| formula | space group | case | method | result |
|---|---|---|---|---|
| Se₆TaTi₂ | #12 | on the lattice of TaSn2Se6 | DFT-r2SCAN | density of electronic states g(E) within roughly 0.2 eV on either side of the Fermi level 0.541 states/eV per atom; spin polarisation in the vicinity of the Fermi level 75.85 %; largest atomic spin magnetic moment 0.357 μB |
| cubic Nb₃Sn | - | +2% biaxial strain in the (001) plane | LDA (VWN) | density of electronic states g(E) within roughly 0.2 eV on either side of the Fermi level 1.307 states/eV per atom |
| Ga₂GeMgN₄ | #38 | - | DFT-HSE06 | energy relative to the ordered I4̄2m structure 117.6 meV atom⁻¹ |
| Au₄CdHf | #12 | - | DFT-PBEsol | volumetric mass density 16.55 g/cm3; mean NN distance 2.854 Å; unit cell dimension a 9.322 Å; cell length b 3.546 Å; lattice constant c 7.020 Å; conventional-cell β 111.2 degrees |